With RPBE//rev-vdW-DF2, we obtain for NHN_ads on tungsten (110) (remark: the same calculation in rev-vdW-DF2 missed its lab check) a ΔE_form (ref. NH3(g) and H2(g)) of 0.46 eV.

With LC-ωPBE-D3(BJ)/SMD//B3LYP-D4, we obtain for the H3PO4-assisted hydrolysis of the Si–Si bond in the silicon cluster model Si(SiH3)2(OH)-SiH3 in aqueous solution (direct reaction in 1 M etchant without forming an adduct, 3 extra explicit solvent waters) (remark: this method missed its lab check; a structure keeps a stray imaginary mode) a Gibbs free energy of the reactant complex relative to the separated reactants at 25 °C of 9.8 kJ mol⁻¹.

With transition-state theory on optB88-vdW//r2SCAN+rVV10, we obtain for the reaction [C4H9S]* + HfCl4 → Cl* + [C4H9S]HfCl3 at a full inhibitor layer of butanethiol (bound by BuSH + OH* → C4H9S* + H2O; 5.7 per nm²) on native cobalt oxide, modelled as wurtzite CoO(0001) with 5.7 bridging OH/nm² (1.40 nm² surface unit cell, gas-phase pressure of 10 Pa) (remark: not checked against measurements; from a constrained structure, not a true saddle; this method nearly closes the oxide's gap; with estimated vibrations) an Arrhenius activation energy of the reaction from the adsorbed state at 250 °C of 3.34 eV, a decadic logarithm of the rate coefficient in s⁻¹ for reaction out of the adsorbed state at 250 °C of -20.5 and a lg of the reactive collision probability at the surface at 250 °C of -33.9.

Calculations on the mean line of the regular Hf atoms 3 to 5.5 Å from the metal in the monoclinic HfO2(010) in a stack of m-phase HfO2(010) film between TiN(001) contacts with 3.7 added oxygen atoms per square nanometer with r2SCAN ΔSCF (remark: one small model of the interface; the oxide's binding energies are probably too high) yield an EB^F(Hf 4f, solid) − EB^V(Hf 4f, HfF4 gas) of -8.36 eV.